{"formula": "NaAcTe2", "sg": "Fm-3m, No. 225", "xc": "PBE", "density [g/cm³]": 6.47, "cohesive energy [eV/atom]": 3.67}
{"formula": "ScMgB", "sg": "P6_3/mmc, No. 194", "xc": "r2SCAN", "density [g/cm³]": 2.65, "energy above competing phases [meV/atom]": 19, "cohesive energy [eV/atom]": 4.42, "states at Fermi level [per eV per atom]": 0.68}
{"formula": "SiB5C", "sg": "C2/m, No. 12", "xc": "PBE", "density [g/cm³]": 2.69, "cohesive energy [eV/atom]": 6.17}
{"formula": "Ba4Bi3", "sg": "I-43d, No. 220", "xc": "r²SCAN+rVV10", "density [g/cm³]": 6.57, "energy above competing phases [meV/atom]": 22, "cohesive energy [eV/atom]": 3.53, "states at Fermi level [per eV per atom]": 1.05}